Simulation summary

Calculations on ZrO2 in P2_1/c, no. 14 (baddeleyite structure, a < b < c, β = 99°, (011)[100] shear, all other stress components relaxed) with r2SCAN meta-GGA (remark: this method missed its lab check; the functionals may not fail in the same way) yield a ratio of ideal shear strength to shear modulus of 0.119.
Calculations on BaF2 in Fm-3m (fluorite-type structure, in shear on (111) along [11-2], other stresses relaxed) with r2SCAN meta-GGA (remark: this method missed its lab check; in r2SCAN an instability sets in before the peak) yield a ratio of ideal shear strength to shear modulus of 0.356.